Computed values

Task: estimate the rev-vdW-DF2 result for CH₂OH adsorbed on a (101̄5) ruthenium surface already carrying 1.8 ethylcyclopentadienyl ligands per square nanometer (periodic surface cell of 1.69 square nanometres).
Answer: net charge of the adsorbed species by Bader analysis -0.30 e, Δφ on adsorption 0.07 eV and highest harmonic vibrational frequency of the adsorbate 3350 cm^-1

Task: estimate the r2SCAN+rVV10 result for the reaction Si-O + HCl → Si-Cl + H-O of one molecule with one Si-O bond in a-SiOₓ (x = 1.75, Si₄₀O₇₀ model) (at the bond with the lowest-energy activated complex found) (remark: barely checked against measurements; the glass is a bond-switching model; probably about 0.2 eV too low, to judge by coupled cluster on molecules).
Answer: barrier to reaction from the molecule's energetically most favourable state beside the bond 0.59 eV

Task: estimate the rev-vdW-DF2//r2SCAN+rVV10 result for the etch step (*O)TiF3 + H2O(g) → *OH + TiF3(OH)(g) (H2O breaking the last Ti-O back bond; once the site has reacted with 2 HF; Ti in place of the reacting Si atom; the site also has a dative bond to *OH) on α-cristobalite SiO₂ cut along the (101) plane and hydroxylated to 4.9 Q³ Si–OH groups per nm² (lateral cell size: 1.63 nm²) (remark: r2SCAN+rVV10 missed its lab check on barriers; a higher saddle may lie on the way; the saddle covers only a later part of the step).
Answer: barrier height ΔE‡ above the adsorbed pre-reaction complex 0.86 eV, TS energy relative to isolated reactants 0.32 eV and ΔE_overall (maximum of later-state minus earlier-state energy, incl. desorption) 1.16 eV

Task: estimate the HSE06 result for polar orthorhombic (Pca2_1) Hf₀.₅Zr₀.₅O₂, Al on 6.25% of cation sites, Ti on 3.12% of cation sites, compensating O vacancies on 1.56% of O sites (cell and ions relaxed to zero stress, single Zr₁₅Hf₁₄Al₂TiO₆₃ SQS cell, single-domain state, 1 along the long axis, 3 along P measured from the fluorite phase) (remark: not checked against measurements).
Answer: d33,f of a substrate-clamped film along the c axis -3.87 pm/V

Task: estimate the r2SCAN result for a V_N–H pair near the Al₂O₃/GaN(0001) heterointerface (distance from interface 2 0.9 Å, within GaN, (0001̄) N-face in contact with Al₂O₃) (remark: one site in one model; includes a wider rearrangement of the stack; the passivant doesn't stay bonded at the defect; an unsure charge correction; not checked against measurements).
Answer: H binding energy E_b (free-atom reference, positive if bound, E_F at GaN midgap) 2.24 eV

Task: estimate the rev-vdW-DF2 result for the band of the Hf-F stretch of F bonded to Hf and Mo (mixed with the skeletal bend at Mo bonded to five F and two O; Hf-O stretch of OH bonded to two Hf; the lower in wavenumber of 2 such; one mode per cell) at the reacting site before the step O-MoF5* + H2O → O-MoF4(OH)* + HF (earlier: MoF6 binds at O-H and loses F as HF) on hydroxylated (1̄11)-oriented monoclinic HfO₂ surface with 2.3 × 10¹⁴ terminal and 2.3 × 10¹⁴ bridging OH per cm² (slab model with a cell area of 1.3 nm²) (remark: such values missed their lab check in r2SCAN+rVV10; other bonds also changed, which the equation doesn't show; less sure, as it couples to atoms that were held).
Answer: harm. freq. 402 cm^-1

Task: estimate the optB86b-vdW on r2SCAN geometries result for silver diffusing by the vacancy mechanism in VN in P6̄m2 (substituting for V, as a complex with a vacant V site) (remark: not checked against measurements; a structure wasn't relaxed in its final electronic state).
Answer: vacancy–solute binding energy, positive for attraction 0.41 eV

Q: What does r2SCAN on r2SCAN+rVV10 geometries give for a Cl atom (bonded to Al) of intact adsorbed AlCl3 on clean (110) surface of tungsten (coverage = 0.88/nm2) (remark: at best metastable, as a reacted form is lower; a charge-transfer final state, so the main line may lie higher)?
A: The Q_Bader of Cl (final state, incl. core-hole charge) is -0.04 e and the core-hole-induced increase in the adsorbate's Bader electron count (overestimates CT) is 0.73.

Q: What does r2SCAN give for Au at the Si site with added H near the interface of a HfO₂/SiO₂ bilayer on Si₀.₇₅Ge₀.₂₅(001) strained to match Si (3.0 Å deep in Si₀.₇₅Ge₀.₂₅, from interface 1 at its top (001) face bordering SiO₂) (remark: one site in one model; not checked against measurements)?
A: The hydrogen binding energy (positive when bound, relative to the free atom) for a charge-conserving reaction at q = 0 is 2.16 eV, the hydrogen binding energy (positive when bound, relative to the free atom) for a charge-conserving reaction at q = -1 is 1.90 eV, the hydrogen binding energy (positive when bound, relative to the free atom) for a charge-conserving reaction at q = -2 is 1.88 eV, the energy released on binding a free H atom when E_F lies at the top of the Si₀.₇₅Ge₀.₂₅ valence band is 2.16 eV, the H binding energy E_b (free-atom reference, positive if bound, E_F at Si₀.₇₅Ge₀.₂₅ midgap) is 1.99 eV and the hydrogen binding energy referenced to the isolated atom in the n-type limit (Fermi energy at the CBM of Si₀.₇₅Ge₀.₂₅, positive if favorable) is 1.90 eV.

Q: What does HSE06 give for an O atom (bonded to 1 H at 0.96 Å and 3 In at 2.20 to 2.40 Å; bonded to the added H; 2.5 Å into the amorphous InGaZn4O7 from the interface) at interstitial H (charge +1; 2.1 Å into the amorphous InGaZn4O7 from the interface) in a stack of a-Al₂O₃/a-InGaZn₄O₇ stack (remark: one small model of the interface)?
A: The q_IAO(O) in the ground state is -0.76 e.

Task: estimate the PW6B95-D3(BJ)//ωB97X-D3(BJ) result for the product complex of the gas-phase protolysis NbH2F3 + H2 → NbH3F2 + HF (singlet) (remark: not checked against measurements).
Answer: enthalpy at 298 K with respect to the infinitely separated reactants 91.5 kJ/mol

Task: estimate the HSE06 on r2SCAN geometries result for a Ga atom (bonded to 5 O; 3.94 Å from the defect) at an O vacancy (charge 0; the missing O was bonded to 1 In, 1 Ga and 2 Zn; nearest metals Zn at 1.7 Å, In at 1.7 Å, Zn at 1.8 Å, Ga at 2.4 Å and Ga at 3.6 Å) in amorphous phase of In-Ga-Zn-O with 1:4:1 cation stoichiometry (remark: such values missed their lab check; a learned potential made the glass).
Answer: NQCC C_Q for Ga-71 16.4 MHz

Q: What does HSE06-D3(BJ)//r2SCAN+rVV10 give for the ligand transfer F* + ZrCl4 → Cl* + ZrFCl3, which hands Cl to a top Zn atom (originally bonded to 4 F and 1 O) on fluorinated wurtzite ZnO(10-10), with 11.9 F per nm² (1.34 nm² cell) (remark: r2SCAN+rVV10 missed its lab check on barriers; a higher saddle may lie on the way; a more strongly bound state lies off this path; the surface is metastable, as it has a lower form)?
A: The max_(i<j) (E_j − E_i) along the reaction path, including desorption is 1.53 eV.

Q: What does TASK give for oxygen interstitial near the heterointerface of an amorphous Al₂O₃ film on amorphous In₃GaZn₂O₈ (6.2 Å deep in amorphous In₃GaZn₂O₈ measured from interface 2, +2 state with 1 In and 2 O neighbours, -2 state with 2 In and 1 Zn neighbours) (remark: one site in one model; the defect moves or rebonds away from this site; not converged with the cell's size; its depth differs with its charge; the same calculation in HSE06 missed its lab check)?
A: The effective correlation energy U_eff at charge state -1 is -0.21 eV.

Task: estimate the r2SCAN result for a V_Zr-Hᵢ pair in ZrSiO₄ in I4₁/amd (charge -1, atom: Zr with 7 O at 1.98 to 2.24 Å, 3.6 Å from the defect).
Answer: ground-state q_Bader(Zr) 2.73 e and change in Zr Bader charge relative to the perfect crystal -0.02 e

Task: estimate the optB88-vdW//rev-vdW-DF2 result for the reaction Al(CH3)2Cl* → Al(CH3)Cl* + CH3* on Al/Sc-terminated Al3Sc(111) precovered with 2.5 (MeCp) per nm² (periodic surface cell of 2.03 square nanometres) (remark: the same calculation in rev-vdW-DF2 missed its lab check on clean surfaces' barriers; the surface itself rearranges; the layer rearranges into a higher form than its reference, and a lower one may exist; may include a further rebuilding of the surface).
Answer: transition-state energy relative to the adsorbed reactant 0.62 eV

Q: What does ωB97X-D3(BJ) give for gaseous Mo(SiH3)CpCl2?
A: The dipole moment μ is 5.84 D.

Q: What does BEEF-vdW on rev-vdW-DF2 geometries give for an ordered monolayer of the amine C4H11N (R-NH2 → RNH2*, R = butyl) on bare tetragonal SrTiO3(001), TiO2-ended (remark: this kind of calculation missed its lab check)?
A: The molecular surface concentration (3.3 or 4.95, whichever has the lower energy per molecule) is 3.30 molecules/nm².

Q: What does r2SCAN give for interstitial hydrogen near the interface between amorphous Al₂O₃ and bixbyite In₂O₃(001) (2.6 Å into the bixbyite In2O3 from interface 2, bonded to 1 O at charge +1, bonded to 1 Al + 1 In at charge -1) (remark: one site in one model; one charge is only metastable; not converged with the cell's size; its depth differs with its charge; the same calculation in HSE06 missed its lab check)?
A: The +1/-1 transition level above the VBM of bixbyite In₂O₃ is 2.63 eV.

Q: What does RPBE//rev-vdW-DF2 give for the reaction NH3* + F* → NH2* + HF* on Ir(211) precovered with 12.8 F per nm² (1.09 nm² cell) (remark: the layer rearranges into a higher form than its reference, and a lower one may exist; an adsorbed state may be short-lived)?
A: The E_TS − E(separately adsorbed products) is 0.38 eV.

Task: estimate the LAK with a full core hole on r2SCAN geometries result for the mean spectrum of 8 random O atoms in amorphous phase of In-Ga-Zn-O with 3:1:1 cation stoichiometry (pristine, quenched model 5, 1 eV broadening, energies calibrated against the measured ZnO peak) (remark: not checked against measurements; a learned potential made the glass).
Answer: peak absorption cross section at the oxygen K edge (1st peak out of 2) 0.96 Mb and oxygen K-edge photoabsorption cross section at peak 2 of 2 0.74 Mb

Q: What does optB88-vdW//rev-vdW-DF2 give for Co(N,N'-dimethylacetamidinato)* → Co* + N,N'-dimethylacetamidinate* on the CoSi₂ (110) surface with an Co/Si termination (Me-amd: N,N'-dimethylacetamidinate) (remark: the same calculation in rev-vdW-DF2 missed its lab check)?
A: The transition-state energy relative to the adsorbed reactant is 0.49 eV.

Q: What does PBEsol give for tetragonal (P42/nmc) ZrO2 with Zn on 3.12% of the cation sites and compensating vacancies on 1.56% of the O sites (clamped to the polar phase's (001) plane at 0% biaxial strain, in its own lowest orientation, one quasi-random Zr31ZnO63 cell) (remark: the same calculation in r2SCAN+rVV10 missed its lab check)?
A: The ΔE relative to the polar Pca2_1 film is 18.8 meV per formula unit.

Q: What does r2SCAN give for substitutional C on the As site at the Ga core of the vacancy Frank partial in GaAs in F4̄3m ((111) stacking fault bounded by a 1/3⟨111⟩ partial running along ⟨110⟩, minimum-energy core found, linear defect density 1 per 16.0 Å)?
A: The shortest interatomic distance to C at the core in charge state -1 is 1.97 Å, the net atomic charge of C at the dislocation core from Löwdin population analysis, charge state -1 is -0.77 e, the distance of the lowest-energy site from the dislocation core centre, charge state -1 is 3.5 Å and the excess Voronoi volume of its most stable site in the clean dislocation core, for charge state -1 is -1.0 %.